DFT results

## RuMo2IrSi8 (space group No. 65)
PBEsol results
remark: doubtful: the cell and its end members may not have kept one structure
ΔE_mix vs. Cmmm RuMo3Si8 and Cmmm RuIr3Si8: 29.45 meV/atom